α-aluminum fluoride, carbon incorporated on the aluminum sublattice, using elemental reference phases for the atomic chemical potentials
functional: HSE06 hybrid DFT
remark: not checked against measurements
midgap formation energy: 13.24 eV
q minimizing the formation energy E_f(q) at E_F = E_g/2 above the VBM: 1 e
defect formation energy at the valence band maximum (q = +1): 7.97 eV
defect formation energy at the valence band maximum (q = 0): 14.27 eV
defect formation energy at the valence band maximum (q = -1): 20.67 eV
defect formation energy at the valence band maximum (q = -2): 28.81 eV

α-alumina, fluorine incorporated on the oxygen sublattice next to gallium incorporated on the aluminum sublattice, charge -1, atom: Al with 5 O at 1.81 to 1.99 Å and 1 F at 1.90 Å, 1.9 Å from the defect
functional: PBEsol ΔSCF on r2SCAN geometries
remark: such values missed their lab check, which had only other elements
ΔE_B(Al 2p) relative to the perfect crystal: 0.08 eV

ZnInGaO4 (R3m), Re on In's site
functional: DD-RSH-CAM
full width at half maximum of the emission band at 300 K for hole capture at charge +1: 0.67 eV

oxidative addition reaction RhCl(PF3) + SiH4 → RhH(SiH3)Cl(PF3) in the gas phase
functional: transition-state theory with Eckart tunneling on PBE0-D3(BJ)//ωB97X-D3(BJ)
remark: the same calculation in ωB97M-V missed its lab check on rates; needs a change of spin, so may be far slower; may be far slower at low pressure; a path in another spin may be far faster
decadic logarithm of the infinite-pressure rate coefficient in cm³ s⁻¹ molecule⁻¹ for the triplet route at 100 °C: -17.9
decadic logarithm of the infinite-pressure rate coefficient in cm³ s⁻¹ molecule⁻¹ for the triplet route at 200 °C: -16.7
decadic logarithm of the infinite-pressure rate coefficient in cm³ s⁻¹ molecule⁻¹ for the triplet route at 300 °C: -15.9
decadic logarithm of the infinite-pressure rate coefficient in cm³ s⁻¹ molecule⁻¹ for the triplet route at 400 °C: -15.3

unsupported 6-cation-layer Hf0.5Zr0.5O2 (100) slab cleaved from the monoclinic P21/c phase, alternating Hf and Zr planes, 2 HF adsorbed per 27 Å² cell on each surface
functional: r2SCAN+rVV10
remark: not checked against measurements
layer-resolved ECoN averaged over both slab faces, cation layer 1 from the surface: 6.5
layer-resolved ECoN averaged over both slab faces, cation layer 2 from the surface: 6.8
layer-resolved ECoN averaged over both slab faces, cation layer 3 from the surface: 6.7

the aqueous equilibrium [Cu(C2HO4)(H2O)5]⁺ ⇌ [Cu(C2O4)(H2O)4] + H2O + H⁺, ligand, in any protonation state: oxalate
functional: LC-ωPBE-D3(BJ)/SMD//B3LYP-D4 with no outer waters and a literature proton hydration energy
remark: the same calculation in ωB97M-V/SMD missed its lab check; the method's mean absolute error on like measurements is 4.1 log units
acid dissociation exponent at 25 °C: -4.4

the reaction CH3C* → CH3* + C* on Si-terminated C49-TiSi2(021) (axes a < c < b)
functional: harmonic transition-state theory on RPBE//rev-vdW-DF2
base-10 logarithm of the forward reaction rate constant in s⁻¹ at 200 °C: -2.1
base-10 logarithm of the forward reaction rate constant in s⁻¹ at 300 °C: 0.5
base-10 logarithm of the forward reaction rate constant in s⁻¹ at 400 °C: 2.4
base-10 logarithm of the per-site reverse rate constant in s⁻¹ at 300 °C and unit coverages: -1.4

PZT 50/50 (Pb2ZrTiO6) (R3m), molybdenum incorporated on the titanium sublattice
functional: DD-RSH-CAM
remark: less sure for a partly filled d or f shell; a charge may not be stable
(+1/0) donor level above the valence band: 2.55 eV
donor ionization energy (+1/0): 1.83 eV
acceptor ionization energy (0/-1): 2.69 eV
(0/-1) acceptor level below the conduction band: 1.70 eV

amorphous phase of In-Ga-Zn-O with 4:2:3 cation stoichiometry, O atom (neighbours Ga at 1.83 Å (which has 4 O), Zn at 1.88 Å (4 O), In at 2.02 Å (5 O)), undefected host, quenched structure no. 2, broadening width 1 eV, energies corrected to reproduce the experimental peak in ZnO
functional: r2SCAN with a full core hole
remark: not checked against measurements; a learned potential made the glass
oxygen K-edge photoabsorption cross section at peak 1 of 2: 1.14 Mb
O K-edge XAS intensity at the top of peak 2 of 2 (as a cross section): 0.47 Mb

reaction Rh(acac)(CO)2* → Rh(CH3C(O)CHC(CH2)O)(CO)2* + H* on Rh(111) precovered with 3.8 NH per nm², 1.57 nm² cell, acac: acetylacetonate
functional: r2SCAN+rVV10//rev-vdW-DF2
remark: the same calculation in rev-vdW-DF2 missed its lab check on clean surfaces' barriers; the slab's lower magnetic state isn't used
activation energy (E_a) relative to the adsorbed reactant state: 0.33 eV
E_TS − E(gas-phase reactant): -3.14 eV
ΔE_TS relative to the clean surface (gas-phase reference for both): 0.49 eV

bixbyite indium oxide, carbon incorporated on the oxygen sublattice next to nitrogen incorporated on the oxygen sublattice, lowest-energy configuration for each charge state
functional: HSE06 hybrid DFT
remark: not checked against measurements
algebraically smallest eigenvalue of P_ij, the elastic dipole tensor, in the +3 charge state with E_F at the valence-band edge (positive if the crystal expands): 12.9 eV
intermediate principal value of the force dipole tensor (elastic dipole, positive for dilation of the crystal) in the +3 charge state, E_F at the valence band top: 13.8 eV
largest elastic dipole eigenvalue at charge +3, Fermi energy at the valence-band maximum (positive if the lattice expands): 16.5 eV

O vacancy near the interface of SiO2 on a Si0.75Ge0.25(001) layer strained to the Si lattice, 0.9 Å into the Si0.75Ge0.25 from interface 1, total charge 0, reaction: Si-Si + HF → Si-F + H-Si
functional: r2SCAN+rVV10 + transition-state theory with a kT/h prefactor
remark: one path at one site in one model; not checked against measurements
log10(k_reverse [s⁻¹]) at 125 °C, incl. ZPE: -17.0
log10(k_reverse [s⁻¹]) at 400 °C, incl. ZPE: -4.5

Lu2Ni12P7 (P-6), DFT-r2SCAN optimised crystal structure
functional: LAK + Boltzmann transport with a constant mean free path
remark: the same calculation in r2SCAN missed its lab check; a component's sign depends on the scattering that is assumed; so anisotropic that a polycrystal's value can lie far from the mean
ordinary R_H (B ∥ a, B → 0, 295 K): 0.142 ×10⁻¹⁰ m³/C
R_H (ordinary, B → 0, B ∥ c, T = 295 K, negative if electron-like): 12.7 ×10⁻¹⁰ m³/C
ordinary ⟨R_H⟩ (295 K, B → 0, orientation average): 4.34 ×10⁻¹⁰ m³/C

mono-Br-terminated Si(100)-(2×1) (one Br bonded to each dimer atom), etch step (*Si)2SiBr2 → the surface without it + SiBr2(g) (SiBr2 leaving; once the site has reacted with 1 HBr), 1.18 nm² slab cell
functional: transition-state theory on rev-vdW-DF2//r2SCAN+rVV10
remark: r2SCAN+rVV10 missed its lab check on barriers; includes the strain of a crowded layer; the products lie above the transition state
log10 of the rate constant of the barrier-crossing step at 25 °C, with k in s⁻¹: -11.0
log10 of the rate constant of the barrier-crossing step at 250 °C, with k in s⁻¹: -0.2
log10 of the rate constant of the barrier-crossing step at 600 °C, with k in s⁻¹: 5.6

initially clean InP(110) with 2.0 adsorbed HCl molecules per nm², removal of one surface atom as InCl3(g), 1.47 nm² slab cell
functional: r2SCAN+rVV10
remark: not checked against measurements; an upper bound
ΔE_removal at the most favorable site found, with any ligands drawn from the surface: 3.94 eV

rutile titanium dioxide (P4_2/mnm), chlorine interstitial, using elemental reference phases for the atomic chemical potentials
functional: r2SCAN with HSE06 band edges
remark: a lower state may be missing; the guest may have taken a host atom's site; not checked against measurements
midgap formation energy: 4.60 eV
q minimizing the formation energy E_f(q) at E_F = E_g/2 above the VBM: 1 e

anatase-type TiO2 with Ti-site co-doping by 4 Sc and 4 Sb per 8 formula units, energetically preferred among sampled configurations, mechanically free
functional: DFT (PBEsol)
remark: the same calculation in r2SCAN+rVV10 missed its lab check; these methods wrongly put other TiO2 phases below rutile
total energy referenced to the rutile polymorph: 107.0 meV per formula unit

OH-terminated α-cristobalite SiO2(101) bearing 4.9 single Si–OH groups per square nanometer, Zr atom (in C7H11NZr; bonded to N and 5 C, and to 2 O of the surface) of the adsorbed product of the step O-Zr(C5H5)(NMe2)2* + H → O-Zr(C5H5)(NMe2)* + HNMe2 (earlier: ZrCp(NMe2)3 binds at O-H and loses NMe2 as HNMe2), areal coverage of 0.61 per square nanometer
functional: HSE06 ΔSCF on r2SCAN+rVV10 geometries
remark: its lab check passed, but had no case like this; its calibration, in a metal, may not carry over; the product may have lower forms; about the mean of a spin-split line; less sure for a transition metal in a compound
Zr 3d5/2 binding energy (referenced to the vacuum level of the adsorbate-free surface, calibrated to one measured line): 185.47 eV

amorphous phase of In-Ga-Zn-O with 2:1:1 cation stoichiometry, O atom (neighbours Zn at 1.99 Å (which has 4 O), In at 2.06 Å (5 O), In at 2.18 Å (6 O); 2.84 Å from the defect) at an O vacancy holding one H (charge -1; as H on metal; the missing O was bonded to 2 In and 2 Zn; nearest metals Zn at 1.5 Å, In at 2.1 Å, In at 2.2 Å, Zn at 2.4 Å and In at 3.4 Å)
functional: r2SCAN ΔSCF
remark: not checked against measurements; a learned potential made the glass; it may ionize in a larger cell; metals trap two of the electrons, and in HSE06 such forms are almost never as stable as charge +1; without the cell's charged background, about 0.2 eV higher per unit of positive charge
O 1s core-level binding energy shift relative to the O average in the defect-free film: -0.87 eV

ReGa3 (P4_2/mnm), DFT-r2SCAN optimised crystal structure
functional: LAK + Boltzmann transport with a constant mean free path
remark: not checked against measurements
transverse orbital magnetoresistance Δρ/ρ at Bλ = 100 T nm (averaged over three axes): 1.7 %
transverse orbital magnetoresistance Δρ/ρ at Bλ = 1000 T nm (averaged over three axes): 44 %
longitudinal orbital magnetoresistance Δρ/ρ at Bℓ = 100 T nm, averaged over three axes: 0.88 %
longitudinal orbital magnetoresistance Δρ/ρ at Bℓ = 1000 T nm, averaged over three axes: 24 %

CF3CCHC(CF3)O adsorbed on the Al-terminated θ-CuAl2(001) surface
functional: RPBE//rev-vdW-DF2
remark: the same calculation in rev-vdW-DF2 missed its lab check; the surface itself rearranges; some starts fell apart, so it may be short-lived
formation energy ΔE_f with respect to gaseous H2O, CH4, HF and H2: 9.79 eV

gaseous NiF(acac)⁺, doublet, cation of: (acetylacetonato)fluoronickel
functional: B2GP-PLYP-D3(BJ)//ωB97X-D3(BJ)
remark: a ground state's spin is unsure
ΔE_elec (quartet − doublet): 0.01 eV

the first transition state in the aqueous cleavage of the Ga-P bond of Ga(OH)2(H2O)-PH2 (a cluster model of GaP) by H3PO4, 3 further explicit waters, etchant at 1 mol/L, a path on which the metal first binds the new group; at this point: Ga-O forms
functional: ωB97M-V/SMD//B3LYP-D4
Ga-P Wiberg bond order (bond to the leaving group): 0.99
intrinsic atomic orbital (IAO) charge on the Ga center: 1.09 e
partial charge on the leaving phosphorus from intrinsic atomic orbital analysis: -0.18 e
forming-bond Ga–O Wiberg index: 0.08

the aqueous oxidation of the Ge-H bond of Ge(SiH3)2(OH)-H (a cluster model of SiGe) by H2O2, 3 further explicit waters, etchant at 1 mol/L, one-step oxidation
functional: ωB97M-V/SMD//B3LYP-D4
remark: this method missed its lab check; probably too high, as this functional overestimates saddles with a long O-O bond
ΔG(separated reactants → TS) at 25 °C with Ge–O/H–O forming, Ge–H/O–O breaking and 3 H transferring: 154.0 kJ mol⁻¹